DFT results

According to HSE06 ΔSCF, an O atom (bonded to 3 Zr at 2.02 to 2.12 Å; 2.8 Å from the defect's centre; 5.6 Å into the amorphous Hf0.5Zr0.5O2 from the interface) at interstitial H (charge -1; 3.0 Å into the amorphous Hf0.5Zr0.5O2 from the interface) in a stack of bilayer of a-Hf0.5Zr0.5O2 on top of a-SiO2 (remark: atoms' shifts narrowly missed their lab check; one small model of the interface) has a core-level O 1s binding-energy shift (relative to the same atom without the defect) of -0.17 eV.

At the LAK ΔSCF on r²SCAN geometries level, an O atom (of a hydroxyl; neighbours Ga at 1.89 Å (which has 4 O), Zn at 2.10 Å (3 O), Zn at 2.44 Å (5 O); H at 0.995 Å; 1.0 Å from the defect) at an O vacancy holding two H (charge +2; as one H on metal and a hydroxyl; the missing O was bonded to 4 Zn; nearest metals Zn at 1.9 Å, Zn at 2.0 Å, Zn at 2.4 Å, Zn at 2.7 Å and Zn at 3.5 Å) in amorphous ternary oxide containing gallium and zinc in a mole ratio of 1 to 5 (remark: a learned potential made the glass; without the cell's charged background, about 0.2 eV higher per unit of positive charge) shows a core-level O 1s binding-energy shift (relative to its element's mean in the defect-free film) of 1.74 eV.

According to HSE06 ΔSCF on r²SCAN geometries, an O atom (of a hydroxyl; neighbours In at 2.11 Å (which has 5 O), In at 2.18 Å (5 O), In at 2.27 Å (6 O); H at 0.995 Å; 0.99 Å from the defect) at interstitial H (charge -1; as a hydroxyl; nearest metals Ga at 2.3 Å, Ga at 2.6 Å, In at 2.6 Å, Ga at 2.7 Å and In at 2.7 Å) in amorphous ternary oxide containing indium and gallium in a mole ratio of 1 to 1 (remark: a learned potential made the glass; metals trap two of the electrons, and in HSE06 such forms are almost never as stable as charge +1; includes a lasting rearrangement of the glass; without the cell's charged background, about 0.2 eV higher per unit of positive charge) has a core-level O 1s binding-energy shift (relative to its element's mean in the defect-free film) of 0.67 eV.

At the PBEsol ΔSCF on r²SCAN+rVV10 geometries level, an O atom (bonded to Mo, and to Cu of the surface) of intact adsorbed MoO2Cl2 on bare Cu(100) (coverage 0.99 per nm²) (remark: not checked against measurements; at best metastable, as a reacted form is lower) shows a core-level O 1s binding-energy shift (relative to O bonded to Mo in gaseous MoO2Cl2, after adding the adsorbate-free surface's work function) of -3.23 eV.

At the PBEsol ΔSCF on HSE06 geometries level, an O atom (bonded to 4 Al at 1.89 to 2.03 Å; 2.3 Å from the defect's centre; 3.1 Å into the amorphous Al2O3 from the interface at the N face (000-1) of Al0.25Ga0.75N) at an O vacancy (charge +2; 1.7 Å into the amorphous Al2O3 from the interface at the N face (000-1) of Al0.25Ga0.75N) in a stack of Al2O3-on-Al0.25Ga0.75N heterostructure with (0001) substrate orientation (remark: atoms' shifts narrowly missed their lab check; one small model of the interface; the glass has partly ordered; includes a wider rearrangement of the stack) shows a core-level O 1s binding-energy shift (relative to the mean line inside the amorphous Al2O3 without the defect) of 2.29 eV, an initial-state part of the O 1s shift (relative to the mean line inside the amorphous Al2O3 without the defect) of 2.56 eV and a final-state (screening) part of the O 1s shift (relative to the mean line inside the amorphous Al2O3 without the defect) of -0.27 eV.

According to PBEsol ΔSCF on HSE06 geometries, an O atom (bonded to 2 Si at 1.63 to 1.64 Å with an angle of 166°; 2.8 Å from the defect's centre; 2.8 Å into the amorphous SiO2 from the Si/SiO2 interface at the channel's upper face) at interstitial H (charge 0; spin moment 1 μB; 1.3 Å into the amorphous SiO2 from the Si/SiO2 interface at the channel's upper face) in a stack of ZrO2/SiO2/Si(001) (remark: atoms' shifts narrowly missed their lab check; one small model of the interface; the mean of any spin-split line) has a core-level O 1s binding-energy shift (relative to the mean line inside the amorphous SiO2 on the channel's upper face without the defect) of -0.04 eV.

According to PBEsol ΔSCF on HSE06+D3(BJ) geometries, an O atom (bonded to 2 Hf at 1.92 to 1.96 Å with an angle of 137°; 4.7 Å from the defect's centre; 6.6 Å into the amorphous HfO2 from the other interface) at an O vacancy (charge 0; 5.2 Å into the amorphous HfO2 from the interface) in a stack of amorphous HfO2 on single-layer WS2 (remark: atoms' shifts narrowly missed their lab check; one small model of the interface) has a core-level O 1s binding-energy shift (relative to the mean line inside the amorphous HfO2 without the defect) of -0.51 eV, an initial-state part of the O 1s shift (relative to the mean line inside the amorphous HfO2 without the defect) of -0.44 eV and a final-state (screening) part of the O 1s shift (relative to the mean line inside the amorphous HfO2 without the defect) of -0.07 eV.

According to HSE06 ΔSCF, an O atom (bonded to 2 Al at 1.69 to 1.82 Å and 1 Ga at 1.84 Å; 3.2 Å from the defect's centre; 0.1 Å into the amorphous Al2O3 from the interface) at an O vacancy with added F (charge +1; 0.7 Å into the amorphous Al2O3 from the interface) in a stack of amorphous Al2O3 on amorphous InGaZnO4 (remark: atoms' shifts narrowly missed their lab check; one small model of the interface; includes a wider rearrangement of the stack) has a core-level O 1s binding-energy shift (relative to the same atom without the defect) of 0.81 eV.

According to HSE06 ΔSCF, an O atom (bonded to 2 Si at 1.61 to 1.64 Å with an angle of 132°; 4.2 Å from the defect's centre; 0.8 Å into the amorphous SiO2 from the Si0.75Ge0.25/SiO2 interface at the channel's upper face) at a Si vacancy with added 2 H (charge -1; spin moment 1 μB; 2.5 Å into the Si0.75Ge0.25 from the Si0.75Ge0.25/SiO2 interface at the channel's upper face) in a stack of HfO2/SiO2 on Si0.75Ge0.25(001) strained to Si (remark: atoms' shifts narrowly missed their lab check; one small model of the interface; the alloy is an ordered stand-in; the mean of any spin-split line) has a core-level O 1s binding-energy shift (relative to the same atom without the defect) of -0.13 eV.

At the HSE06 ΔSCF on r²SCAN geometries level, the gallium–vacancy complex (Ga_Ti–V_O) in rutile (O2Ti) (charge +1, atom: O with 1 Ga at 1.89 Å and 2 Ti at 1.90 to 2.05 Å, 1.9 Å from the defect) (remark: such values missed their lab check) shows a core-level O 1s binding-energy shift (relative to the perfect crystal) of 0.28 eV.

According to LAK ΔSCF on r²SCAN geometries, an O atom (of a hydroxyl; neighbours Ga at 1.95 Å (which has 6 O), In at 2.18 Å (6 O); H at 0.984 Å; 0.98 Å from the defect) at two interstitial H from a split H2 (charge 0; as one H on metal and a hydroxyl; the metals nearest to either H are In at 1.9 Å, In at 2.4 Å, Ga at 2.4 Å, In at 2.5 Å and In at 2.9 Å) in amorphous ternary oxide containing indium and gallium in a mole ratio of 3 to 1 (remark: a learned potential made the glass) has a core-level O 1s binding-energy shift (relative to its element's mean in the defect-free film) of 1.27 eV.

According to r²SCAN ΔSCF, a random atom in amorphous In-Ga-Zn oxide (In:Ga:Zn = 5:1:3) (defect-free) (remark: not checked against measurements; a learned potential made the glass) has a core-level O 1s binding-energy shift (relative to its element's mean in the defect-free film, mean over the 8 sites where it's bonded to 3 In and 1 Zn) of -0.12 eV, a core-level O 1s binding-energy shift (relative to its element's mean in the defect-free film, mean over the 3 sites where it's bonded to 1 In, 1 Ga and 2 Zn) of 0.24 eV, a core-level O 1s binding-energy shift (relative to its element's mean in the defect-free film, mean over the 3 sites where it's bonded to 1 In and 3 Zn) of -0.04 eV, a core-level Zn 2p binding-energy shift (relative to its element's mean in the defect-free film, mean over 12 sites) of -0.06 eV and a core-level Zn 2p binding-energy shift (relative to its element's mean in the defect-free film, lowest of 12 sites) of -0.39 eV.